Computed values

CH3CH2OH(ads) → CH2CH2OH(ads) + H(ads) on MeCp-covered Rh(111) (1.9 MeCp/nm²), slab area 1.57 × 10⁻¹⁴ cm² per cell / harmonic transition-state theory on RPBE//rev-vdW-DF2 (remark: the reactant is unbound in this method, so this means little) / log10 of the forward rate constant in s⁻¹ (200 °C) 2.1 / log10 of the forward rate constant in s⁻¹ (300 °C) 3.9 / log10 of the forward rate constant in s⁻¹ (400 °C) 5.1
aqueous oxidation of Si(OH)F2-CH3 (low-k organosilicate cluster model) at its Si-C bond by peracetic acid (PAA), stepwise oxidation mechanism, 3 additional explicit waters, etchant concentration 1 mol/L / ωB97M-V/SMD//B3LYP-D4 (remark: this method missed its lab check; probably too high, as this functional overestimates saddles with a long O-O bond) / Gibbs energy of the second transition state relative to the separated reactants (C-O forms, Si-C breaks and O-O breaks, 25 °C) 134.3 kJ/mol
clean Ge(100)-p(2×2) buckled-dimer surface after addition of 6.3 Br atoms per nm², recoil ejection of Br from the surface, outermost Br atom with 1 Br-Ge bond to the surface, recoil along the outward surface normal, 1.28 nm² cell, 0 K / r2SCAN molecular dynamics (remark: this method missed its lab check on differences between elements' cohesive energies) / threshold recoil energy 3.75 eV / ratio of the threshold recoil energy to the frozen-atom removal energy 1.19
Si-for-C substitution in the near-interface region of the Al2O3/4H-SiC(0001) stack, 0.5 Å into 4H-SiC from interface 2, the C face (000-1) against Al2O3, site bonded to 1 O + 3 Si / DFT (r2SCAN) (remark: one site in one model; a metastable level in HSE06; involves a charge that breaks a bond of the interface's own; not converged with the cell's size; the same calculation in HSE06 missed its lab check) / transition level above valence band of 4H-SiC (0/-1) 1.22 eV / transition level above valence band of 4H-SiC (-1/-2) 0.94 eV
an O vacancy with added F near the interface of SiO2 on Si(001) (model 3), 0.4 Å into the amorphous SiO2 from interface 1 / DFT (r2SCAN) (remark: one site in one model; one charge is only metastable; the passivant doesn't stay bonded at the defect; its rebonding leaves an atom further out short of a bond; its depth differs with its charge; the same calculation in HSE06 missed its lab check) / transition level above valence band of Si (0/-1) 0.83 eV
clean platinum (111) surface, ordered monolayer of the sulfonic acid C12H26O3S (R-SO3H → RSO3* + ½ H2, R = dodecyl), surface density 5 molecules per nm², 1 in each cell / BEEF-vdW on rev-vdW-DF2 geometries (remark: not checked against measurements) / work function of the uncoated surface 5.92 eV
AlCl3* → AlCl2* + Cl* on I-precovered, Al-terminated Al3Ta(110) (5.7 I/nm²), slab area 1.4 × 10⁻¹⁴ cm² per cell / RPBE//rev-vdW-DF2 / activation barrier from the adsorbed reactant 0.90 eV
an extra Mg atom in amorphous NbN, relaxed from the largest voids, mean over sites / PBEsol on r2SCAN geometries (remark: not checked against measurements; a learned potential made the glass; an estimate, as the glass settled further at some sites; the glass settled further at some sites) / solution energy (against bulk Mg) 0.07 eV